formula, case, method, remark, result
amorphous In-Ga-Zn-O (In:Ga:Zn = 2:3:1), "36 Ga atoms, quenched structure 8, no defects", r2SCAN meta-GGA, not checked against measurements; a learned potential made the glass, mean initial-state 1s binding energy of the 20 Ga atoms bound to 4 O minus that of all Ga atoms -0.01 eV; mean initial-state 1s binding energy of the 16 Ga atoms bound to 5 O minus that of all Ga atoms 0.02 eV
amorphous oxide of In and Ga in the atomic ratio 2:1, "24 Ga atoms, quenched structure 4, no defects", r2SCAN meta-GGA, not checked against measurements; a learned potential made the glass, mean initial-state 1s binding energy of the 7 Ga atoms bound to 4 O minus that of all Ga atoms -0.03 eV; mean initial-state 1s binding energy of the 16 Ga atoms bound to 5 O minus that of all Ga atoms 0.02 eV